{"formula": "a-InGaZnO (In:Ga:Zn = 2:1:1)", "case": "O atom (bonded to 2 In and 2 Zn; 3.06 Å from the defect) at an O vacancy (charge 0; the missing O was bonded to 1 In, 1 Ga and 1 Zn; nearest metals Ga at 1.5 Å, In at 1.7 Å, Zn at 2.0 Å, Ga at 3.1 Å and Zn at 3.5 Å)", "xc": "HSE06 on r2SCAN geometries", "remark": "such values missed their lab check; a learned potential made the glass", "nuclear quadrupole coupling constant C_Q of ¹⁷O [MHz]": -1.75}